Simulation summary

Crystal	Symmetry	System	Theory	Remark	Substitution energy E_sub [eV]
ordered In0.6Al0.4P	C2/m	Si_{Al} defect, substitution level 1/6	DFT-PBEsol	doubtful	0.49
Zn2CuTa	P4mm	In_{Zn} defect (next to 4 Ta and 8 Zn), substitution level 1/16	PET-OMAD-S (machine-learned potential)	-	0.52
Ir8Mn	I4/mmm	Ru_{Ir} defect (next to 10 Ir and 2 Mn), substitution level 1/24	DFT-PBEsol	-	0.01
Mo3Ti2Si4	P2_1/c	Bi_{Si} defect (next to 4 Mo, 1 Si and 4 Ti), substitution level 1/16	DFT-PBEsol	-	3.35
InCdAsS	R3m	Zn_{Cd} defect, substitution level 1/7	PET-OMat-S (machine-learned potential)	-	-0.05
VTi4C2N3	R3m	As_{N} defect (site 3 of 3), substitution level 1/12	DFT-PBEsol	-	4.24
zinc-blende InP	F-43m	Mo_{In} defect, substitution level 1/16	DFT-r2SCAN	doubtful: the run may have ended in a false, metastable or unconverged electronic or spin state	2.09
tetragonal GeO2	-	Ir_{Ge} defect, substitution level 1/16	DFT (LDA)	doubtful: it includes the strain energy of another functional's geometry	3.31
Y5AgZn2	Fmmm	Lu substituting for Y (15-fold site), 1 in 20	DFT-HSE06	-	0.06
Ir3Hf2Sc2	R-3m	Ag_{Ir} defect (11-fold site), substitution level 1/21	r2SCAN+D3(BJ)-ATM+SOC	doubtful: it includes the strain energy of another functional's geometry	2.69
TiHfP	P31m	Sc_{Hf} defect, substitution level 1/9	DFT-HSE06	-	-0.24
GeBi4STe6	P-3m1	Br_{Te} defect (site 3 of 3), substitution level 1/18	SevenNet-0 (machine-learned potential)	doubtful: it includes the strain energy of another functional's geometry	-0.66
ZnBa2O3	C2/c	As_{O} defect (site 1 of 4), substitution level 1/12	DFT-r2SCAN	-	4.92
In6GaAs7	Cm	P substituting for As (site 3 of 7), 1 in 21	TM	doubtful: it includes the strain energy of another functional's geometry	0.03
ordered Mg0.5Cd0.5In2O4	C2/m	Ti_{In} defect (6-fold site), substitution level 1/8	MACE-MPA-0 (machine-learned potential)	-	-3.66
Ni4CaO8	R-3m	Si_{Ni} defect (site 2 of 2), substitution level 1/8	DFT-HSE06	-	-5.88
Ga3Al3P4As2	P-4m2	Hg substituting for Ga (next to 4 As), 1 in 12	WC	doubtful: it includes the strain energy of another functional's geometry	1.51
Ba3ZrTa2O9	P4/mmm	Cl substituting for O (site 2 of 4), 1 in 18	DFT-PBEsol	-	4.57
A15 IrV3	Pm-3n	Sb_{Ir} defect, substitution level 1/8	DFT-r2SCAN	-	1.88
Ni2ZrSi2	I4/mmm	Au_{Ni} defect, substitution level 1/10	DFT-r2SCAN	-	1.48
VMoSb4	Cm	Nb substituting for Mo, 1 in 6	DFT-PBEsol	-	-0.83
Fe3O4	Amm2	Be_{Fe} defect (site 1 of 2), substitution level 1/18	DFT-HSE06	doubtful: it includes the strain energy of another functional's geometry	-2.32
Co2HfSi2	I4/mmm	Bi substituting for Si, 1 in 10	BLYP	doubtful: it includes the strain energy of another functional's geometry	3.83
Ag5CaF8	I-4	C_{F} defect (2-fold site), substitution level 1/16	DFT-PBEsol	-	4.26
ordered Ge0.2Si0.8	I4_1/amd	Sn_{Ge} defect, substitution level 1/10	DFT-PBEsol	-	0.51
face-centered cubic Ag	-	Re_{Ag} defect, substitution level 1/27	r2SCAN+rVV10	doubtful	3.44
Ag2ZnGeTe4	I-42m	Br substituting for Te, 1 in 16	DFT-HSE06	doubtful: it includes the strain energy of another functional's geometry	0.10
Co2MgP2	I4/mmm	Ca_{Mg} defect, substitution level 1/5	DFT-r2SCAN	-	-1.11
Al3Ga4Sb7	R3	Ge_{Ga} defect (site 2 of 2), substitution level 1/8	DFT-HSE06	-	1.52
L12 Ni3Si	-	Rh_{Ni} defect, substitution level 1/24	WC	doubtful: it includes the strain energy of another functional's geometry	0.30
ZnRuCa	C2/m	Hf_{Ca} defect, substitution level 1/12	DFT-r2SCAN	-	-0.01
Rb2Na2ThO4	C2/m	Ca substituting for Na, 1 in 6	DFT (LDA)	doubtful: it includes the strain energy of another functional's geometry	-1.46